r2SCAN gives interstitial B (B_i) diffusion in AlNTi2 [P63/mmc] (remark: not checked against measurements) a classical (001) in-plane migration barrier (no ZPE) of 1.15 eV and an E_m in the (001) plane (incl. ZPE) of 1.14 eV.
PBEsol on rescaled r²SCAN geometries gives Cl migration by the interstitial mechanism in Ti [P63/mmc] (remark: not checked against measurements) a classical (001) in-plane migration barrier (no ZPE) of 1.07 eV and an E_m in the (001) plane (incl. r2SCAN ZPE) of 1.05 eV.